Computed values

restructured a-SiO<sub>2</sub> terminated by free OH after adsorption of 0.7 HF molecules per nm², cell area 1.45 nm² | r²SCAN+rVV10 (remark: a rebuilt layer, which a real surface needn't reach; from a provisional projection; one patch of a glass that a learned potential made) | ⟨ICOHP⟩ of H–O bonds, added H bound to 1 O: -9.39 eV | ICOBI-derived mean bond order of H–O bonds formed by added H having 1 O in the first coordination shell: 0.77